the reaction Al(CH2CHCH2)Cl* → AlCl* + CH2CHCH2* on Al-terminated Ni2Al3(10-11) by RPBE//rev-vdW-DF2 => activation barrier from the adsorbed reactant 0.58 eV
reaction CH3C* → CH3* + C* on Al-terminated D023-ZrAl3(110) by r2SCAN+rVV10//rev-vdW-DF2 (remark: the same calculation in rev-vdW-DF2 missed its lab check) => activation barrier from the adsorbed reactant 1.42 eV
reaction Al(iPr-amd)I2* → AlI2* + iPr-amd* on Al/Cu-terminated θ-CuAl2(101), iPr-amd: N,N'-diisopropylacetamidinate by RPBE//rev-vdW-DF2 (remark: the reactant is unbound in this method, so this means little) => activation barrier from the adsorbed reactant 0.27 eV
CO* → C* + O* on mixed Al/Co-terminated CoAl(110) with 6.6 CO/nm² preadsorbed, 0.91 nm² cell by rev-vdW-DF2 (remark: this method missed its lab check on clean surfaces' barriers; the layer rearranges into a higher form than its reference, and a lower one may exist) => activation barrier from the adsorbed reactant 1.75 eV, reverse activation barrier from the separately adsorbed products 1.84 eV, energy of the transition state less that on the clean surface, both relative to the gas 0.39 eV
reaction MoCp2Cl2* → MoCp2Cl* + Cl* on Mo(110) precovered with 11.4 Si per nm², 1.75 nm² cell by RPBE//rev-vdW-DF2 (remark: the surface itself rearranges; the reactant is unbound in this method, so this means little) => activation barrier from the adsorbed reactant 0.02 eV
dissociation of adsorbed HCHO into adsorbed CH2 and O on F-precovered Ru(0001) (11.8 F atoms per nm²), 1.02 nm² cell by optB88-vdW//rev-vdW-DF2 (remark: the same calculation in rev-vdW-DF2 missed its lab check on clean surfaces' barriers; the barrier may be far too high, as the path may not begin at the reactant's lowest pose) => activation barrier from the adsorbed reactant 2.19 eV, reverse activation barrier from the separately adsorbed products 1.37 eV, energy of the transition state relative to the gas-phase reactant 0.95 eV, energy of the transition state less that on the clean surface, both relative to the gas 1.49 eV
the reaction RuCl2(CO)3* → RuCl2(CO)2* + CO* on Al/Ru-terminated RuAl(110) by rev-vdW-DF2 (remark: this method missed its lab check; the barrier may be too low, as DFT didn't follow the whole path; it probably has a faster way to split) => activation barrier from the adsorbed reactant 0.30 eV, energy of the transition state relative to the gas-phase reactant -4.60 eV
the reaction SiH2Cl2* → SiHCl2* + H* on Si-terminated IrSi(011) (axes b < a < c) precovered with 2.5 CH2CHCH2 per nm², 1.57 nm² cell by rev-vdW-DF2 (remark: this method missed its lab check on clean surfaces' barriers) => activation barrier from the adsorbed reactant 0.72 eV, reverse activation barrier from the separately adsorbed products 2.20 eV, energy of the transition state relative to the gas-phase reactant 0.35 eV, energy of the transition state less that on the clean surface, both relative to the gas 0.75 eV
the reaction Hhfac* → hfac* + H* on Ir(100), Hhfac: hexafluoroacetylacetone (enol), hfac: hexafluoroacetylacetonate by RPBE//rev-vdW-DF2 => activation barrier from the adsorbed reactant 0.83 eV, energy of the transition state relative to the gas-phase reactant 0.42 eV
reaction TaCp(NH)(CO)* → TaCp(NH)* + CO* on N-terminated ε-TaN(10-11) by r2SCAN+rVV10//rev-vdW-DF2 (remark: the same calculation in rev-vdW-DF2 missed its lab check) => activation barrier from the adsorbed reactant 1.27 eV
Zr(CH3O)(CH3)* → Zr(CH3O)* + CH3* on the Si-terminated ZrSi2(021) surface (c < a < b) by r2SCAN+rVV10//rev-vdW-DF2 (remark: the same calculation in rev-vdW-DF2 missed its lab check) => activation barrier from the adsorbed reactant 0.26 eV
SiF2CH3_ads → SiFCH3_ads + F_ads on silicon-terminated Mo5Si3(110) by r2SCAN+rVV10//rev-vdW-DF2 (remark: the same calculation in rev-vdW-DF2 missed its lab check) => activation barrier from the adsorbed reactant 0.55 eV
AlH(CH3)Cl* → Al(CH3)Cl* + H*, Al/Cu-terminated η2-CuAl(001), axes b < c < a by rev-vdW-DF2 (remark: this method missed its lab check) => activation barrier from the adsorbed reactant 0.73 eV, energy of the transition state relative to the gas-phase reactant -1.32 eV
decomposition of surface-bound Rh(CH3C(O)CHC(CH2)O)(acac) to adsorbed rhodium mono(acetylacetonate) and adsorbed CH3C(O)CHC(CH2)O on the rhodium (100) surface, acac: acetylacetonate by rev-vdW-DF2 (remark: this method missed its lab check; DFT didn't follow the whole path) => activation barrier from the adsorbed reactant 1.28 eV
elementary step CH2C(CH)CH2* → CH2CCH* + CH2* on HfN(100) with mixed Hf/N termination by r2SCAN+rVV10//rev-vdW-DF2 (remark: the same calculation in rev-vdW-DF2 missed its lab check) => activation barrier from the adsorbed reactant 1.72 eV
reaction Ni(Me-amd)* → Ni* + Me-amd* on Si-terminated NiSi2(111) precovered with 5.2 CH3 per nm², 1.15 nm² cell, Me-amd: N,N'-dimethylacetamidinate by r2SCAN+rVV10//rev-vdW-DF2 (remark: the same calculation in rev-vdW-DF2 missed its lab check on clean surfaces' barriers; the barrier may be too high, as the path starts above the reactants' lowest state; the saddle has no imaginary mode on a rigid slab) => activation barrier from the adsorbed reactant 1.64 eV, reverse activation barrier from the separately adsorbed products 1.46 eV, energy of the transition state less that on the clean surface, both relative to the gas 0.75 eV
Si2Cl6(ads) → SiCl2SiCl3(ads) + Cl(ads) on Si-terminated NbSi2(10-12), N(CH3)2-precovered at 3.3 nm⁻², 1.53 nm² cell by optB88-vdW//rev-vdW-DF2 (remark: the same calculation in rev-vdW-DF2 missed its lab check on clean surfaces' barriers; an adsorbed state may be short-lived; the layer rearranges into a higher form than its reference, and a lower one may exist; the search may have missed a lower arrangement of the layer; getting through the layer probably has a higher barrier) => activation barrier from the adsorbed reactant 0.10 eV
reaction Al(C2H5)3* → Al(C2H5)2* + C2H5* on Al/Sc-terminated Al3Sc(111) precovered with 2.5 Me-amd per nm², 2.03 nm² cell, Me-amd: N,N'-dimethylacetamidinate by rev-vdW-DF2 (remark: this method missed its lab check on clean surfaces' barriers; the layer rearranges into a higher form than its reference, and a lower one may exist) => activation barrier from the adsorbed reactant 0.78 eV, energy of the transition state relative to the gas-phase reactant 0.00 eV
reaction NiCp(NO)* → Ni(cyclo[CCHCHCHCH])(NO)* + H* on Ni/Si-terminated NiSi(111) precovered with 2.6 N(CH3)2 per nm², 1.16 nm² cell by rev-vdW-DF2 (remark: this method missed its lab check on clean surfaces' barriers; the layer rearranges into a higher form than its reference, and a lower one may exist; an adsorbed state may be short-lived; a lower path may have been missed) => activation barrier from the adsorbed reactant 1.63 eV
reaction Ni(CH2CHCH2)(Cp)* → Ni(CH2CHCH)(Cp)* + H* on Al/Ni-terminated NiAl(110) precovered with 12.8 Al per nm², 0.94 nm² cell by r2SCAN+rVV10//rev-vdW-DF2 (remark: the same calculation in rev-vdW-DF2 missed its lab check on clean surfaces' barriers; the surface itself rearranges) => activation barrier from the adsorbed reactant 0.95 eV, energy of the transition state relative to the gas-phase reactant -1.00 eV
Ta(CH3)3Cl2(ads) → Ta(CH2)(CH3)2Cl2(ads) + H(ads) on Si-terminated TaSi2(10-12), CH3-precovered at 6.5 nm⁻², 1.53 nm² cell by rev-vdW-DF2 (remark: this method missed its lab check on clean surfaces' barriers; the surface itself rearranges; the layer rearranges into a higher form than its reference, and a lower one may exist; a lower path, on which other bonds change too, may exist) => activation barrier from the adsorbed reactant 1.58 eV, energy of the transition state relative to the gas-phase reactant 1.11 eV
surface reaction SiClI2(a) → SiClI(a) + I(a) on the Si termination of HfSi(210) (unit cell axes b < c < a) by rev-vdW-DF2 (remark: this method missed its lab check) => activation barrier from the adsorbed reactant 0.06 eV
reaction Mo(C6H6)2* → Mo(cyclo[CCHCHCHCHCH])(C6H6)* + H* on Si-terminated tetragonal MoSi2(112) precovered with 1.2 C6H6 per nm², 1.65 nm² cell by RPBE//rev-vdW-DF2 (remark: an adsorbed state may be short-lived; the reactant is unbound in this method, so this means little) => activation barrier from the adsorbed reactant 1.22 eV
SiCl4* scission to SiCl3* + Cl* on Si-terminated PtSi (011) (axis convention b < a < c) precovered by 17.7 Pt nm⁻², 1.58 nm² cell by optB88-vdW//rev-vdW-DF2 (remark: the same calculation in rev-vdW-DF2 missed its lab check on clean surfaces' barriers; the saddle is mainly another motion than the bond's breaking) => activation barrier from the adsorbed reactant 0.26 eV, energy of the transition state relative to the gas-phase reactant -0.48 eV